Computed values

1. amorphous In-Ga-O with In:Ga = 2:1, O atom (bonded to 4 In; 3.33 Å from the defect) at an O vacancy holding two H (charge +2; as one H on metal and a hydroxyl; the missing O was bonded to 1 In and 2 Ga; nearest metals Ga at 2.0 Å, Ga at 2.1 Å, In at 2.4 Å, In at 3.0 Å and Ga at 3.7 Å): r²SCAN (remark: such values missed their lab check; a learned potential made the glass) ¹⁷O NMR quadrupolar coupling parameter C_Q -2.35 MHz, quadrupolar asymmetry parameter η$_{Q}$ 0.76
2. reaction cyclo[CH(SiH$_{2}$)CHCHCHCH]* → (Cp)* + SiH$_{2}$* on Si/Ti-terminated Ti$_{5}$Si$_{3}$(0001): RPBE//rev-vdW-DF2 (remark: not checked against measurements; the program warned about an electronic state) reaction energy with each species adsorbed separately -0.57 eV
3. H_i near the Al$_{2}$SiO$_{5}$/GaN(0001) interface, 1.8 Å into amorphous Al$_{2}$SiO$_{5}$ from interface 1, Ga face (0001) of GaN against Al$_{2}$SiO$_{5}$, bonded to 1 O at charge +1 and to 1 Si at charge -1: HSE (remark: one site in one model) total spin magnetic moment (q = -1) 0.00 μB, d(H–Si), shortest bond of the H atom, q = -1 1.444 Å, net atomic charge on the H atom from IAO population analysis, charge state -1 -0.13 e
4. the gas-phase ligand exchange W(CH3)3Br2 + Al(CH3)3 → W(CH3)4Br + Al(CH3)2Br: ωB97M-V//ωB97X-D3(BJ) (remark: not checked against measurements; strong spin-orbit coupling is left out) molar reaction enthalpy Δ$_{r}$H at T = 298 K -9.3 kJ mol⁻¹, Δ$_{r}$G(100 °C, 1 bar) -11.1 kJ mol⁻¹, Δ$_{r}$G(200 °C, 1 bar) -12.5 kJ mol⁻¹, Δ$_{r}$G(300 °C, 1 bar) -14.1 kJ mol⁻¹, Δ$_{r}$G(400 °C, 1 bar) -15.7 kJ mol⁻¹
5. H_i near the Si$_{3}$N$_{4}$/GaN(1$\bar{1}$00) interface, host a-Si$_{3}$N$_{4}$, depth from interface 2: 0.8 Å, bonded neighbors: 1 N at q = +1, 1 Ga and 1 Si at q = -1: HSE (remark: one site in one model) total spin magnetic moment (q = -1) 0.00 μB, d(H–Ga), shortest bond of the H atom, q = -1 1.611 Å, net atomic charge on the H atom from IAO population analysis, charge state -1 -0.21 e
6. outdiffusion of atomic oxygen at the nickel/silicon-terminated NiSi(010) surface, cell axes with b < a < c, 1.7 O/nm², from the most stable site within the top 2.15 Å out to the most stable site on the surface: BEEF-vdW + harmonic transition-state theory on rescaled rev-vdW-DF2 geometries and vibrations (remark: not checked against measurements; a whole plane shifted sideways, so it may depend on the slab's size; a lower route may have been missed; rough, as the saddle is mainly a motion of other atoms) log10 of the rate coefficient in 1/s at 200 °C 6.5, log10 of the rate coefficient in 1/s at 300 °C 7.6, log10 of the rate coefficient in 1/s at 400 °C 8.4
7. luzonite AlAs$_{4}$Ga$_{3}$, Pt interstitial, alloy with an ordered atomic arrangement: r²SCAN Bader charge of the Pt atom in charge state +1 -0.81 e, Bader charge of the Pt atom in charge state 0 -0.84 e
8. amorphous Ga-Zn-O with Ga:Zn = 2:1, O atom (neighbours Ga at 1.83 Å (which has 4 O), Ga at 1.86 Å (4 O), Zn at 1.89 Å (4 O)), undefected host, quenched structure no. 5: LAK ΔSCF on r2SCAN geometries (remark: not checked against measurements; a learned potential made the glass) core-electron binding energy shift ΔCEBE of O 1s from the O mean in the defect-free film 0.14 eV
9. gaseous MgCp(iPr), name: (cyclopentadienyl)(isopropyl)magnesium: ωB97X-D3(BJ) energy of zero-point vibrations 4.817 eV
10. gallium nitride, Al-for-Ga substitution neighboring a B-for-Ga substitution, charge +1, spin 1/2, about Cs symmetry, nucleus: Ga with 4 N at 1.93 to 2.05 Å, 5.21 Å from the atom with the most spin: DD-PBE0 on HSE06 geometries ⁶⁹Ga quadrupole coupling constant 24.6 MHz, net spin within the atom's Voronoi cell 0.001 electrons
11. gas-phase reaction Mo(OH)Cl$_{4}$ + H$_{2}$O → Mo(OH)$_{2}$Cl$_{3}$ + HCl: transition-state theory with Eckart tunneling on CCSD(T)//ωB97X-D3(BJ) (remark: the same calculation in ωB97M-V missed its lab check on rates; its basis overbinds saddles with such heavy atoms, so the barrier is probably too low) log10 of the bimolecular rate constant in cm³/(molecule·s) at 100 °C (high-pressure limit) -15.8, log10 of the bimolecular rate constant in cm³/(molecule·s) at 200 °C (high-pressure limit) -15.4, log10 of the bimolecular rate constant in cm³/(molecule·s) at 300 °C (high-pressure limit) -15.1, log10 of the bimolecular rate constant in cm³/(molecule·s) at 400 °C (high-pressure limit) -14.9
12. product complex (PC) for Si(OCH$_{3}$)$_{4}$ + N$_{2}$H$_{4}$ → Si(NHNH$_{2}$)(OCH$_{3}$)$_{3}$ + CH$_{3}$OH (protolysis, gas phase), spin singlet: ωB97X-D3(BJ) interatomic distance R(Si-O) for the bond cleaved during the reaction 3.77 Å, Mayer bond order of the Si–O bond broken in the reaction 0.00, interatomic distance R(H-N) for the bond cleaved during the reaction 2.99 Å, Mayer bond order of the H–N bond broken in the reaction 0.00, separation of the silicon and nitrogen atoms between which the reaction forms a bond 1.70 Å, MBO(Si–N) for the bond formed during the reaction 1.31
13. Ge–O bond-breaking reaction in the etching of SiGe oxide by aqueous HF with H$_{3}$O⁺, modeled by the Ge(OH)F$_{2}$-OSiH$_{3}$ cluster, associative route in 1 M pre-associated etchant with 3 extra explicit solvent waters: ωB97M-V/C-PCM//B3LYP-D4 (remark: this method missed its lab check; in ωB97M-V/SMD it lies below a neighboring minimum, so is no barrier from that side) ΔG at 25 °C from the separated reactants to the first transition state (Ge–F bond formation with hydrogen transfer) 36.7 kJ mol⁻¹, free energy of the third transition state (2 hydrogen transfers) relative to the isolated reactants at 25 °C -8.8 kJ mol⁻¹
14. orthorhombic hafnium oxide in Pca2$_{1}$, no. 29, Y-for-Hf substitution neighboring a vacant O site, charge 0, spin 1/2, on the O site with 3 Hf at a mean 2.10 Å, about C1 symmetry, nucleus: Hf with 7 O at 2.04 to 2.26 Å, 3.51 Å from the atom with the most spin: r2SCAN on HSE06 geometries (remark: the electron may be partly the host's own) net spin within the atom's Voronoi cell 0.006 electrons
15. NH3 adsorbed on Al-terminated D023-ZrAl3(110): rev-vdW-DF2 shortest adsorbate-to-substrate N–Al bond distance 2.09 Å, intra-adsorbate N–H bond length 1.03 Å
16. baddeleyite (zirconia), Ge-for-Zr substitution neighboring a Ge-for-Zr substitution, lowest-energy structure taken separately for each charge: r²SCAN (remark: not checked against measurements) relaxation volume for q = -2, E$_{F}$ at the VBM 6.6 Å³, relaxation volume at charge -2, Fermi level at the bottom of the conduction band 6.3 Å³, gradient of formation energy against tensile biaxial strain, (001) plane, charge -2, p-type limit (E$_{F}$ at VBM) 45 meV/%, strain derivative of the defect formation energy under uniaxial tension along [100], charge state -2, Fermi level at the VBM -80 meV/%
17. OH-terminated α-cristobalite SiO$_{2}$(101) with 4.9 single Si-OH groups per nm², band of the O-H stretch of hydrogen-bonded OH bonded to Hf and Si (one mode per cell) at the reacting site before the step O-HfBr3* + H2S → O-HfBr2(SH)* + HBr (earlier: HfBr4 binds at O-H and loses Br as HBr), lateral cell size 1.6 nm²: r2SCAN+rVV10 (remark: such values missed their lab check in r2SCAN+rVV10; rough for a hydrogen-bonded group) Morse-estimated fundamental ν$_{01}$ 3296 cm^-1
18. gallium arsenide, N-for-As substitution neighboring a S-for-As substitution, charge 0, spin 1/2, about Cs symmetry, nucleus: Ga with 4 As at 2.45 to 2.47 Å, 4.36 Å from the atom with the most spin, mean of 2 alike: DD-PBE0 on HSE06 geometries (remark: this charge is never the stable one; probably depends on the cell's size) net spin within the atom's Voronoi cell 0.015 electrons
19. gas-phase ion-pair formation e⁻ + ZnMe(SiCl3) → Zn(SiCl3)⁺ + CH3⁻ + e⁻: CCSD(T)//ωB97X-D3(BJ) (remark: not checked against measurements) thermodynamic energy threshold E$_{thr}$ at 0 K 10.32 eV
20. Cu_i point defect near the interface of a-Al$_{2}$O$_{3}$ on a-InGaZnO$_{4}$, depth of 1.2 Å in amorphous InGaZnO$_{4}$ from interface 1, 4 O neighbor(s) in charge state +3, 3 O neighbor(s) in charge state +1: HSE (remark: one site in one model) total spin magnetic moment (q = +2) 1 μB, d(Cu–O), shortest bond of the Cu atom, q = +2 1.906 Å, net atomic charge on the Cu atom from IAO population analysis, charge state +2 1.30 e, highest Hirshfeld atomic spin density, on Cu, q = +2 0.68 μB
21. F-43m InSb containing 2.3×10²⁰ cm⁻³ of C_Sb defects (1.56% of Sb sites), non-SOC calculation, ordered array of charge-neutral dopants, undoped r2SCAN+rVV10 cell parameters: TASK on r2SCAN geometries (remark: not checked against measurements) Fermi level depth below the valence band maximum (undoped host, rigid-band approximation, same hole concentration) 0.134 eV, Fermi-level density of states N(E$_{F}$) for the same number of holes in rigid host bands 2.6e+21 per eV per cm³
22. cubic ruthenium aluminide in Pm$\bar{3}$m, no. 221, Nb-for-Ru substitution: PBEsol on r2SCAN geometries (remark: not checked against measurements) heat of solution of niobium (references: bulk Nb and bulk Ru) 0.73 eV
23. c-indium oxide, Se-for-O substitution, net magnetization 1 μB (q = +1), 0 μB (q = 0): r2SCAN + one-dimensional multiphonon theory with HSE06 coupling (remark: one charge is never the lowest (negative U); the host also self-traps holes; from an extrapolated curve; depends on where the coupling is taken; such values missed their lab check badly, and real capture can be far faster) σ$_{p}$ (direct multiphonon, 300 K, q = 0) 1.5e-15 cm²
24. Hf–O bond cleavage by HF in the hafnium silicate cluster model HfF$_{3}$-OSi(OH)$_{3}$ in aqueous solution, 3 additional explicit waters, etchant concentration 1 mol/L, via initial coordination of the entering group to the metal: r2SCAN-D4/SMD//B3LYP-D4 (remark: this method missed its lab check; includes the metal's uptake of water; the metal may hold too few waters; forms with a further bridge, which can be much lower, were left out) ΔG at 25 °C from the separated reactants to the first transition state (Hf–F bond formation with hydrogen transfer) -45.3 kJ mol⁻¹, G$_{rel}$ of the 1st intermediate (intact bond, new metal-bound group other than H2O, T = 25 °C, referenced to separated reactants) -82.9 kJ mol⁻¹, Gibbs energy of the 2nd intermediate with respect to the infinitely separated reactants at 25 °C (bond retained, new group other than water coordinated to the metal) -91.8 kJ mol⁻¹, free energy at 25 °C of the third activated complex (cleavage of the Hf-O bond) with the separated reactants taken as zero -69.4 kJ mol⁻¹
25. lone Zr adatom on a suspended h-BN sheet, one layer thick, with one SW defect, adatom arriving from the upper side, at its relaxed position, 72-atom periodic layer: HSE06+rVV10 on r2SCAN+rVV10 geometries (remark: the atom heals the defect) HOMO energy referenced to vacuum at the atom-bearing face -3.75 eV, E$_{LUMO}$ − E$_{vac}$ (atom side) -2.31 eV
26. added Ca atom in a-HfO$_{2}$, charge q = +2, E$_{F}$ − E$_{VBM}$ = E$_{g}$/2, mean of the per-cell minimum-energy sites: PBEsol on r2SCAN geometries (remark: not checked against measurements; a learned potential made the glass; this method may prefer other sites) solution energy relative to bulk Ca -3.96 eV, solution energy relative to a free Ca atom -6.06 eV
27. gas-phase reaction Pt(CH$_{3}$)$_{2}$(CO)$_{2}$ + HI → Pt(CH$_{3}$)I(CO)$_{2}$ + CH$_{4}$: CCSD(T)//ωB97X-D3(BJ) (remark: the same calculation in ωB97M-V missed its lab check on transition metals' reaction enthalpies) molar reaction enthalpy Δ$_{r}$H at T = 298 K -133.3 kJ mol⁻¹
28. dissociation of adsorbed CH$_{2}$C into CHC* and H* on Al-terminated NiAl(100): optB88-vdW//rev-vdW-DF2 (remark: not checked against measurements) reaction energy with each species adsorbed separately -0.11 eV
29. amorphous In-Zn-O with In:Zn = 5:1, O atom (neighbours In at 2.11 Å (which has 5 O), In at 2.12 Å (6 O), In at 2.13 Å (4 O); 2.41 Å from the defect) at an O vacancy (charge +2; the missing O was bonded to 4 In; nearest metals In at 2.4 Å, In at 2.4 Å, In at 2.6 Å, In at 2.7 Å and In at 3.6 Å): HSE06 ΔSCF on r2SCAN geometries (remark: not checked against measurements; a learned potential made the glass; without the cell's charged background, about 0.2 eV higher per unit of positive charge) core-electron binding energy shift ΔCEBE of O 1s from the O mean in the defect-free film 0.33 eV
30. orthorhombic antimony selenide in Pnma, no. 62, Ru-for-Sb substitution, 4c Wyckoff site, 5 Se neighbors, mean distance 2.84 Å: r2SCAN+rVV10 (remark: this charge state isn't settled) nearest-neighbour Ru–Se distance, charge state +2 2.31 Å, Ru dopant offset from the lattice site at q = +2 0.48 Å, nearest-neighbour Ru–Se distance, charge state +1 2.35 Å, Ru dopant offset from the lattice site at q = +1 0.36 Å, nearest-neighbour Ru–Se distance, charge state 0 2.39 Å, Ru dopant offset from the lattice site at q = 0 0.28 Å
31. anatase titanium dioxide, vanadium-for-Ti substitution, net magnetization 1 μB (q = 0), 2 μB (q = -1): DD-r2SCAN generalized coordinate change ΔQ, charge states 0/-1 1.55 amu^½ Å, largest atomic displacement between the 0 and -1 charge states 0.11 Å
32. SiO$_{2}$ on strained Si$_{0.75}$Ge$_{0.25}$(110), lattice-matched in-plane to Si, Si dangling bond (backed by three Si, a centre of the Pb family) near the interface, 0.7 Å into the Si0.75Ge0.25 from interface 2, total charge 0, reaction: Si• + H2O → Si-OH + H: RPBE (remark: one path at one site in one model; the bonds that change differ from those named; the released atom ends up bonded, not free; the products have a lower arrangement; not checked against measurements) E$_{FS}$ − E(DB⁰) − E(H$_{2}$O, gas) 1.13 eV